Task: estimate the optB88-vdW result for AgAu₂Cu₂ (#12) (remark: doubtful: it includes the strain energy of another functional's geometry).
Answer: mixing enthalpy with respect to C2/m Au₃Cu₂ and C2/m Ag₃Cu₂ -26.39 meV atom⁻¹